First-principles data

RbLiH2Br2Cl2 (P1) | vdW-DF-C09 | harmonic mean of the directional hole effective masses 1.610 m_0
Ag4Sn (R-3m) | TM (remark: doubtful: it includes the strain energy of another functional's geometry) | formation energy 0.04 eV/atom
RuW2Ta3 (Cmmm) | PET-OMat-S (machine-learned potential) | G_VRH 101.8 GPa | Young's modulus (Voigt–Reuss–Hill average) 268.4 GPa | Hill-averaged Poisson ratio 0.318 | longitudinal wave velocity of the polycrystalline aggregate 4.769 km s⁻¹ | polycrystalline transverse sound velocity 2.465 km s⁻¹ | Debye temperature (elastic) 321.4 K
NpLi3S4 (Fmmm) | HISS (remark: doubtful) | calculated Eg 0.89 eV
Fe8Si (I4/mmm), in the ferromagnetic phase | PBEsol | formation energy -0.11 eV/atom
Sc3FeO6 (Cmc21), spins ferromagnetic | PBEsol | net magnetization 0.50 Bohr magnetons per atom
Zn8SeTe7 (Fmm2) | MACE-MPA-0 (machine-learned potential) | V/N 29.0 Å³ per atom
Sr4SSe3 (Cmmm) | r2SCAN+rVV10 | calculated direct gap Eg,dir 2.600 eV
SnSSe (P63mc), (0001) in-plane biaxial strain of +3% | PET-OMat-S+D3(BJ) (machine-learned potential) | V/N 24.7 Å³ per atom
Fe3Ni (R-3m) | MS0 | calculated Eg 0.00 eV
AlInCu2O4 (P2/m) | PBEsol+D3(BJ) | V/N 11.5 Å³ per atom
RhSr2CdO5 (Immm) | vdW-DF2 | formation energy -1.93 eV/atom
AlAgGeS4 (I-4), uniaxial strain ε = +2% along [001] | LDA | harmonic mean of the directional hole effective masses 1.409 m_0 | optical transition energy (median) 5.464 eV | strain energy per atom 0.753 meV/atom | uniaxial stress (tension positive) 0.603 GPa
gahnite (Al2ZnO4) | WC (remark: doubtful: it includes the strain energy of another functional's geometry) | formation energy -2.69 eV/atom; vs expt.: formation enthalpy = -493.6 kcal/mol (gahnite, 298 K)
FeSr2BaO5 (Immm), AFM stacking of FM (110) layers | PBEsol | mass density 5.822 g/cm3 | mean nearest-neighbour distance 2.138 Å
Sr3Sb2O8 (R-3m), +2% biaxial strain in the (0001) plane | r²SCAN | strain energy per atom 4.154 meV/atom | mean in-plane normal stress in the tension-positive convention 2.252 GPa
Y2GaAlN4 (C2/m), -1% uniaxial strain along [010] | TASK | harmonic mean of the directional hole effective masses 0.604 m_0
Y2Co6Al3B (P-6m2) | PBEsol | formation energy -0.38 eV/atom
Pt3TiTa4 (Cmmm) | PBEsol | formation energy -0.52 eV/atom
AlMg4Ca5 (P4/mmm) | PBEsol | mean density of states in a window of roughly ±0.2 eV centred on EF 0.754 states/eV per atom
Y4Hf3Si3O18 (Cm) | MACE-MPA-0 (machine-learned potential) (remark: without LO-TO splitting) | highest-frequency Γ mode without LO–TO splitting 997 cm-1
Y3Si2C2 (I4/mmm), same cell size and shape as U3Si2C2 | r²SCAN | mean density of states in a window of roughly ±0.2 eV centred on EF 0.573 states/eV per atom
PbTlIBr2 (Cmc21) | LDA | calculated Eg 2.25 eV
CdIn3Mg4 (P4/mmm) | LDA (VWN) | mean density of states in a window of roughly ±0.2 eV centred on EF 0.365 states/eV per atom